SrMgS2 [P4/mmm], using the CaMgS2 cell parameters by PBEsol+SOC => computed direct band gap 1.965 eV